Task: estimate the GGA-PBE result for CoGe$_{2}$Ni (space group Pmn2$_{1}$).
Answer: cell length a 3.390 Å, lattice parameter b 5.334 Å and cell parameter along the c axis 5.957 Å

Q: What does GGA-PBE give for HgMn$_{2}$S$_{3}$ (space group Imm2)?
A: The cell length a is 4.074 Å, the lattice parameter b is 12.16 Å, the cell parameter along the c axis is 5.737 Å, the crystal density is 4.753 g cm⁻³, the avg. NN distance r$_{NN}$ is 2.453 Å and the min. internuclear distance is 2.417 Å.

Q: What does GGA-PBEsol give for Sb substituting for Bi in Bi$_{2}$Fe$_{2}$Rb (space group I4/mmm) (25% Sb substitution)?
A: The cell length a is 3.559 Å, the cell parameter along the c axis is 19.01 Å, the mean dopant–neighbour distance over the 4 closest atoms is 2.610 Å and the volume change per atom is -1.170 %.

Q: What does GGA-PBE give for As substituting for Se (site 2 of 5) in ordered Cd$_{0.2}$Zn$_{0.8}$Se (space group R3m) (20% As substitution)?
A: The cell length a is 4.077 Å, the cell parameter along the c axis is 51.44 Å, the mean dopant–neighbour distance over the 4 closest atoms is 2.504 Å and the volume change per atom is -0.380 %.

Task: estimate the LDA result for CoRe$_{3}$ (space group P6$_{3}$/mmc).
Answer: cell length a 5.328 Å, cell parameter along the c axis 4.278 Å, crystal density 19.50 g cm⁻³, avg. NN distance r$_{NN}$ 2.634 Å and min. internuclear distance 2.634 Å

Q: What does GGA-PBEsol give for Al substituting for Sn in AuSn (space group Cmcm) (under -1.5% of biaxial strain in the (11-20) plane, 1 in 16)?
A: The cell length a is 4.396 Å, the lattice parameter b is 7.397 Å, the cell parameter along the c axis is 5.451 Å, the mean dopant–neighbour distance over the 6 closest atoms is 2.682 Å and the volume change per atom is -1.052 %.

Task: estimate the GGA-PBE result for ordered Ga$_{0.75}$Al$_{0.25}$N (space group Pm).
Answer: cell length a 5.198 Å, lattice parameter b 3.198 Å, cell parameter along the c axis 5.537 Å, crystal density 5.272 g cm⁻³, avg. NN distance r$_{NN}$ 1.936 Å and β angle of the conventional unit cell 90.05 deg

Q: What does GGA-PBEsol give for Pb substituting for Al (site 1 of 3) in D023 zirconium trialuminide (sublattice concentration 1/30)?
A: The cell length a is 4.000 Å, the cell parameter along the c axis is 17.29 Å, the mean dopant–neighbour distance over the 12 closest atoms is 2.968 Å and the volume change per atom is 1.410 %.

Q: What does LDA give for Si substituting for Ga in GaInSb2 (space group P3m1) (25% Si)?
A: The cell length a is 4.444 Å, the cell parameter along the c axis is 7.212 Å, the mean dopant–neighbour distance over the 4 closest atoms is 2.659 Å and the volume change per atom is 0.377 %.

Q: What does GGA-PBE give for Ga substituting for Zn in ordered Mg$_{0.25}$Zn$_{0.75}$Te (space group P$\bar{4}$3m) (16.7% Ga substitution)?
A: The cell length a is 6.319 Å, the mean dopant–neighbour distance over the 4 closest atoms is 2.803 Å and the volume change per atom is 2.593 %.

Task: estimate the GGA-PBEsol result for a thin film exposing the (001) face of tungsten disilicide (thickness ≈ 8 Å).
Answer: cell length a 3.202 Å, avg. NN distance r$_{NN}$ 2.547 Å and separation of the outermost nuclei along the surface normal 6.354 Å

Task: estimate the GGA-PBE result for P substituting for S (4-fold site) in AgTaS3 (space group Cmcm) (5.56% P).
Answer: cell length a 3.382 Å, lattice parameter b 14.35 Å, cell parameter along the c axis 7.758 Å, mean dopant–neighbour distance over the 4 closest atoms 2.493 Å and volume change per atom -0.382 %

Task: estimate the GGA-PBE result for In$_{2}$NP (space group P3m1).
Answer: cell length a 3.868 Å, cell parameter along the c axis 6.443 Å, crystal density 5.462 g cm⁻³, avg. NN distance r$_{NN}$ 2.291 Å and min. internuclear distance 2.185 Å

Q: What does GGA-PBE give for C$_{3}$HfNbTa (space group P$\bar{3}$m1)?
A: The cell length a is 3.207 Å and the cell parameter along the c axis is 15.69 Å.

Q: What does GGA-PBE give for Si substituting for N in niobium mononitride (space group I4$_{1}$md) (sublattice concentration 1/18)?
A: The cell length a is 2.936 Å, the cell parameter along the c axis is 10.45 Å, the mean dopant–neighbour distance over the 6 closest atoms is 2.384 Å and the volume change per atom is 2.983 %.

Task: estimate the PBE+D3(BJ) result for Cl substituting for Se (site 1 of 2) in SSeSn (space group P3m1) (sublattice concentration 1/8).
Answer: cell length a 3.760 Å, cell parameter along the c axis 11.81 Å, mean dopant–neighbour distance over the 3 closest atoms 2.785 Å and volume change per atom -0.047 %